Formula & Case & Functional & Remark & Shift on doping of the fourth-lowest level into which the valence band edge splits [eV] & Spectral weight of the fourth-lowest level into which the valence band edge splits [%] \\
\hline
heavily Te-doped 4H-SiC (P6_3mc) with 2.78% substitution on the C sublattice (1.3×10²¹ cm⁻³) & periodic array of neutral dopants, site beside 4 Si (hexagonal), at the undoped r2SCAN lattice, site symmetry m, no spin-orbit coupling & LAK on r2SCAN geometries & not checked against measurements; another form is close in energy, and other methods may prefer it; the valence band edge is ill-defined & 0.562 & 19 \\